Crystal	System	Theory	Remark	Result
clean TiN(100) surface	Mo(CO)6 adsorbed on a full inhibitor layer of trimethoxy(propyl)silane (bound by Si(nPr)(OMe)3 → SiC5H13O2* + CH3O*; 1.7 per nm²), in-plane cell area 1.78 nm²	transition-state theory on r2SCAN+rVV10	not checked against measurements; with estimated vibrations	Arrhenius activation energy of molecular desorption (250 °C) 0.65 eV; log10 of the prefactor of molecular desorption in s⁻¹ (250 °C) 18.9; log10 of the rate constant of molecular desorption in s⁻¹ (150 °C) 11.1; log10 of the rate constant of molecular desorption in s⁻¹ (250 °C) 12.6
clean Co(0001)	reaction RuCpEt(CO)2 → Ru(C5H5)Et(CO)* + CO* (RuCpEt(CO)2 = dicarbonyl(cyclopentadienyl)(ethyl)ruthenium), 10 Pa gas pressure, 0.84 nm² cell	transition-state theory on rev-vdW-DF2//r2SCAN+rVV10	this method missed its lab check on sticking probabilities	log10 of the net rate per site in s⁻¹, ignoring competing reactions (150 °C) 4.2; log10 of the net rate per site in s⁻¹, ignoring competing reactions (250 °C) 4.2; log10 of the net rate per site in s⁻¹, ignoring competing reactions (350 °C) 4.1; log10 of the net rate per site in s⁻¹, ignoring competing reactions (450 °C) 3.2
amorphous Al2O3 with 7.2 OH per nm²	reaction [C6H6N]* + WOCl4 → Cl* + [C6H6N]WOCl3 at a full inhibitor layer of aniline (bound by aniline + OH* → C6H6N* + H2O; 4.5 per nm²), less one molecule per cell,, 1.11 nm² cell, gas at 10 Pa	transition-state theory on HSE06-D3(BJ)//r2SCAN+rVV10	not checked against measurements; from a constrained structure, not a true saddle; its electronic state is in doubt; one patch of a glass that a learned potential made; the slab has a lower form; with estimated vibrations	log10 of the net rate per site in s⁻¹, ignoring competing reactions (250 °C) -2.2; log10 of the net rate per site in s⁻¹, ignoring competing reactions (400 °C) -1.8; log10 of the net rate per site in s⁻¹, ignoring competing reactions (550 °C) -1.6
Si(110):H with one Si–H bond per top-layer atom	reaction Si-H* + Si3H8 → Si-SiH2(SiH3)* + SiH4, in-plane cell area 1.25 nm²	ωB97M-V//r2SCAN+rVV10	not checked against measurements	reaction energy (from the separated reactants to the adsorbed products) -0.55 eV; reaction energy (from the separated reactants to the separated products) -0.33 eV; desorption energy of the gaseous product 0.21 eV
clean Cu(111)	reaction Hf(OiPr)4 → C12H27HfO4* + H* (by C-H scission; Hf(OiPr)4 = tetraisopropoxohafnium) at a full inhibitor layer of acetic acid (bound by AcOH → C2H3O2* + ½ H2; 6.7 per nm²), 10 Pa gas pressure, 1.48 nm² cell	transition-state theory on rev-vdW-DF2//r2SCAN+rVV10	not checked against measurements; the inhibitors move aside, over an unknown barrier; with estimated vibrations	Arrhenius activation energy of the reaction from the adsorbed state (250 °C) 2.76 eV; log10 of the rate constant of the reaction from the adsorbed state in s⁻¹ (250 °C) -14.1; log10 of the reaction probability per collision (250 °C) -28.6
clean Ru(0001)	bis(cyclopentadienyl)dimethylhafnium adsorbed on a full inhibitor layer of aniline (bound by aniline → C6H6N* + ½ H2; 1.9 per nm²), in-plane cell area 1.57 nm²	transition-state theory on optB88-vdW//r2SCAN+rVV10	not checked against measurements; with estimated vibrations	Arrhenius activation energy of molecular desorption (250 °C) 0.82 eV; log10 of the rate constant of molecular desorption in s⁻¹ (150 °C) 8.0; log10 of the rate constant of molecular desorption in s⁻¹ (250 °C) 9.9; log10 of the rate constant of molecular desorption in s⁻¹ (350 °C) 11.1
GaN(0001) with 3/4 ML OH and 1/4 ML H2O on the top-layer Ga atoms	reaction O-H* + Hf(NMe2)4 → O-Hf(NMe2)3* + HNMe2 (with further changes of bonds; Hf(NMe2)4 = tetrakis(dimethylamido)hafnium), 10 Pa gas pressure, 1.05 nm² cell	transition-state theory on optB88-vdW//r2SCAN+rVV10	r2SCAN+rVV10 missed its lab check on sticking probabilities; a lower path may exist; a lower, reacted state exists; other bonds change too; the polar slab has an unscreened field; the slab has a lower form	log10 of the reverse rate constant in s⁻¹ (250 °C) 0.1
clean W(110)	tetrakis(dimethylamido)hafnium adsorbed on a full inhibitor layer of FC6H4NH2 (bound by FC6H4NH2 → C6H5NF* + ½ H2; 2.7 per nm²), in-plane cell area 1.48 nm²	r2SCAN+rVV10	-	shortest distance from the molecule's H to an inhibitor's H 2.03 Å; height of the precursor's Hf above the undisturbed layer's top heavy atom 2.2 Å; net Bader charge of the adsorbed molecule 0.04 e
amorphous SiO2 film surface with an areal OH density of 4.1/nm²	reaction [C4H12NSi]* + RuCpEt(CO)2 → [C4H12NSi]Ru(C5H5)Et(CO)* + CO (RuCpEt(CO)2 = dicarbonyl(cyclopentadienyl)(ethyl)ruthenium) at a full inhibitor layer of bis(dimethylamino)dimethylsilane (bound by SiMe2(NMe2)2 + H* → SiC4H12N* + C2H7N; 2.1 per nm²), 10 Pa gas pressure, 1.45 nm² cell	transition-state theory on ωB97M-V//r2SCAN+rVV10	not checked against measurements; from a constrained structure, not a true saddle; one patch of a glass that a learned potential made; the slab has a lower form; with estimated vibrations	log10 of the net rate per site in s⁻¹, ignoring competing reactions (150 °C) -21.3; log10 of the net rate per site in s⁻¹, ignoring competing reactions (250 °C) -17.5; log10 of the net rate per site in s⁻¹, ignoring competing reactions (350 °C) -14.8
aminated monoclinic HfO2(001) surface with 3.8 NH2 and 3.8 OH groups per nm² (all in bridging sites)	reaction O-H* + MoF6 → O-MoF5* + HF, 10 Pa gas pressure, 1.06 nm² cell	transition-state theory on rev-vdW-DF2//r2SCAN+rVV10	this method missed its lab check on sticking probabilities; a lower path may exist; includes a surface proton's move; the slab has a lower form	Arrhenius activation energy of the reaction from the adsorbed state (250 °C) 0.69 eV; log10 of the rate constant of the reaction from the adsorbed state in s⁻¹ (250 °C) 6.6
bare Mo(110)	reaction [C4H9S]* + Si(OH)(OtBu)3 → OH* + [C4H9S]Si(OtBu)3 (Si(OH)(OtBu)3 = tris(tert-butoxy)(hydroxy)silane) at a full inhibitor layer of butanethiol (bound by BuSH → C4H9S* + ½ H2; 5.9 per nm²), less one molecule per cell,, 1.54 nm² cell, gas at 10 Pa	transition-state theory on rev-vdW-DF2//r2SCAN+rVV10	not checked against measurements; a surface atom is drawn up, over an unknown barrier; from a constrained structure, not a true saddle; with estimated vibrations	log10 of the rate constant of the reaction from the adsorbed state in s⁻¹ (250 °C) -62.9
Cu2O(100) with 5.6 bridging OH/nm² standing in for copper's native oxide, carrying the product of the reaction O-H* + MoO2Br2 → O-MoO2Br* + HBr	H2 adsorbed, in-plane cell area 1.43 nm²	HSE06-D3(BJ)//r2SCAN+rVV10	not checked against measurements	molecular adsorption energy (negative if bound) -0.07 eV
amorphous InGaZnO4 film surface with an areal OH density of 6.9/nm²	MoF6 adsorbed, in-plane cell area 1.16 nm²	r2SCAN+rVV10	not checked against measurements; a lower, reacted state exists; includes a rearrangement of the surface; one patch of a glass that a learned potential made; the slab has a lower form	molecular adsorption energy (negative if bound) -2.34 eV
bare cubic TaN(100), distorted	reaction C2H3O2* → CH3* + CO2 at a full inhibitor layer of acetic acid (bound by AcOH → C2H3O2* + ½ H2; 5.2 per nm²), 1.54 nm² cell	RPBE//r2SCAN+rVV10	r2SCAN+rVV10 missed its lab check on layers' densities and losses; a higher saddle may lie on the way; the ideal slab's distortion is peculiar to this cell	activation barrier 2.90 eV
bare Ru(0001) versus α-cristobalite SiO2(101) with 4.9 Si-H per nm²	initial uptake of RuO4 with no inhibitor, precursor at 10 Pa	transition-state theory on r2SCAN+rVV10 (no better than guessing on published processes)	this method missed its lab check on sticking probabilities; first steps on ideal surfaces, not a film's selectivity; this approach missed its lab check on selectivity; uptake on H-terminated cristobalite may be too low; uptake on Ru(0001) may be too high	log10 of the uptake rate on Ru(0001) over that on H-terminated cristobalite (150 °C) 5.1; log10 of the uptake rate on Ru(0001) over that on H-terminated cristobalite (250 °C) 4.8; log10 of the uptake rate on Ru(0001) over that on H-terminated cristobalite (350 °C) 4.5
clean Pt(111)	reaction Hf(NMe2)4 → C8H23HfN4* + H* (by C-H scission; Hf(NMe2)4 = tetrakis(dimethylamido)hafnium) at a full inhibitor layer of pyridine (bound by pyridine → C5H4N* + ½ H2; 4.2 per nm²), 10 Pa gas pressure, 1.67 nm² cell	transition-state theory on r2SCAN+rVV10	not checked against measurements; no saddle was found; the inhibitors move aside, over an unknown barrier; the products lie above the transition state; with estimated vibrations	log10 of the reaction probability per collision (250 °C) -16.1